DFT results

With PBE, we obtain for a (001) slab of monoclinic Ni$_3$Sn$_4$ (space group C2/m) (5.0 Å thick film) a work function of 4.45 eV.

Calculations on a freestanding sheet of 2H-niobium(IV) sulfide (space group P6$_3$/mmc) (number of layers: 1) with rSCAN yield a work function of 6.24 eV.

Calculations on a (110) slab of tetragonal CoNiAl$_2$ (space group P4/mmm) (6.1 Å thick film) with WC (remark: doubtful) yield a work function of 4.88 eV.

With PBE, we obtain for a (110) slab of B2 ScAg (space group Pm-3m) (7.3 Å thick film) a work function of 3.51 eV.

Calculations on a (11-20) slab of rhombohedral NiCu$_2$Al$_4$ (space group R3m) (4.1 Å thick film) with r2SCAN+rVV10 yield a work function of 4.30 eV.

With AM05, we obtain for a (010) slab of orthorhombic ordered MnP$_{0.5}$As$_{0.5}$ (space group Pmc2$_1$) (5.9 Å thick film) a work function of 3.39 eV.

With PBE, we obtain for Mn$_{Bi}$ (site 1 of 3) in a sheet of Bi$_3$SbTe$_6$ (1/6 substitution) (remark: doubtful) a work function of 4.91 eV.

Calculations on a slab cut parallel to the (11-20) plane of CrB$_2$ (chromium diboride) (approx. thickness 7 Å, Mo instead of the outermost Cr) with PBEsol yield a work function of 5.20 eV.